Simulation summary

ordered HgGe₀.₅Si₀.₅P₂ in #82
functional: MACE-MPA-0+D3(BJ) (machine-learned potential)
formation energy per atom: 0.00 eV per atom

TiCoNiZn(110) slab in #216, 6.1 Å film
functional: PBEsol
E_vac − EF: 4.58 eV

Fe₆Co(110) slab in #139, 7.9 Å film
functional: r²SCAN
DOS near EF (about ±0.2 eV): 0.810 states/eV per atom
spin polarization P close to the Fermi level: -66.74 %
max. atomic spin moment ms: 3.040 μB

TaPd₆Cu₅, film with its surfaces parallel to the (010) planes, about 12 Å thick ({110} on the underlying tetragonal axes), with Ni for the outermost Cu
functional: PBEsol
E_vac − EF: 4.98 eV

Hf4VN4 in I4/m, (110) surface, 19.5 Å film
functional: PET-OMat-S (machine-learned potential)
surface energy σ: 2.34 J/m^2

SrZrPI in R3m, (11-20) surface, 8.1 Å film
functional: r2SCAN+rVV10
remark: doubtful: it includes the strain energy of another functional's geometry
surface energy σ: 0.77 J/m^2

CaCuO2 in P4/mmm
functional: PBEsol+DMFT
maximum long-time d-shell magnetic moment in the paramagnetic phase: 0.219 μB
largest unscreened (instantaneous) d-shell local moment: 0.789 μB

Cu₂Ti₃CrS₈ in #166, Te-on-S substitution (TeS) (next to 1 Cu and 3 Ti), 1 in 16
functional: PBEsol
remark: not the ground state
DOS near EF (about ±0.4 eV): 0.433 states/eV per atom
max. atomic spin moment ms: 2.611 μB